The reaction O-GeMe3* + H → O-GeMe2* + CH4 (ligand's removal by a hydrogen atom; following O-H* + GeMe4 → O-GeMe3* + CH4; the grafted Ge is bonded to one O of the surface) on (101) surface of α-cristobalite SiO2 with 4.9 Q³ silanols per nm² (periodic cell with a 1.63 nm² cross section) was studied in r2SCAN+rVV10 (remark: charges from the smooth valence density), where its Bader charge on the reacting Ge atom in the transition state equals 1.55 e, its Bader charge on the reacting C atom in the transition state equals -0.35 e and its Bader charge on the reacting H atom in the transition state equals -0.10 e.
Within r2SCAN+rVV10, the etch step CH3F(g) → CH3 (on 1 O) + F (on 1 Ge) (CH3F breaking its C-F bond) on bare (110)-oriented rutile GeO2 surface (periodic slab with a lateral area of 1.07 nm²) (remark: sensitive to the slab's thickness; charges from the smooth valence density) is found to have a Bader charge of the reacting Ge atom at the transition state of 2.59 e, a Bader charge of the reacting O atom at the transition state of -1.18 e, a Bader charge of the reacting C atom at the transition state of 0.01 e and a Bader charge of the reacting F atom at the transition state of -0.69 e.